Simulation summary

We ran SevenNet-0 (machine-learned potential) on intermetallic Ta2Ag3Pd [Pm] and found that its transverse speed of sound in a polycrystal is 1.699 km/s and its elastic Debye temperature is 221.0 K.
When Ti3NbW2Al2 [I4mm] is calculated with PET-OMAD-S (machine-learned potential), the transverse speed of sound in a polycrystal is 2.757 km/s and the elastic Debye temperature is 364.5 K.
When actinium lanthanum thallium sulfide (AcLaTl2S4) [P2/m] is calculated with DFT (PBEsol), the transverse speed of sound in a polycrystal is 1.831 km/s and the elastic Debye temperature is 197.9 K.
When ordered BaMg0.75Zn0.25Ge [I-42m] is calculated with SevenNet-l3i5 (machine-learned potential), the transverse speed of sound in a polycrystal is 1.774 km/s and the elastic Debye temperature is 190.4 K.
When strontium calcium bismuth oxide (SrCa4Bi2O2) [Pmm2] is calculated with MACE-MPA-0 (machine-learned potential), the transverse speed of sound in a polycrystal is 2.357 km/s and the elastic Debye temperature is 262.7 K.
We ran SG4 on K3H2F [Immm] and found that its transverse speed of sound in a polycrystal is 2.625 km/s and its elastic Debye temperature is 313.0 K.
We ran DFT (PBEsol) on Ba4AsSe2F [P2/m] and found that its transverse speed of sound in a polycrystal is 1.896 km/s and its elastic Debye temperature is 195.8 K.
We ran HSE06 hybrid DFT on CrZrCN [R3m] (remark: not the ground state) and found that its transverse speed of sound in a polycrystal is 5.293 km/s and its elastic Debye temperature is 784.3 K.
When RbScGeBr5Cl [P1] is calculated with PET-OMat-S (machine-learned potential), the transverse speed of sound in a polycrystal is 1.240 km/s and the elastic Debye temperature is 124.1 K.
We ran LDA+SOC on ordered MgS0.25Te0.25Se0.5 [Amm2] and found that its transverse speed of sound in a polycrystal is 2.149 km/s and its elastic Debye temperature is 243.0 K.
When SnPb3S2Se2 [Cm] is calculated with DFT (PBEsol), the transverse speed of sound in a polycrystal is 2.022 km/s and the elastic Debye temperature is 224.6 K.
When LiAgAlGaS4 [I-4] is calculated with DFT (PBEsol), the transverse speed of sound in a polycrystal is 2.522 km/s and the elastic Debye temperature is 310.1 K.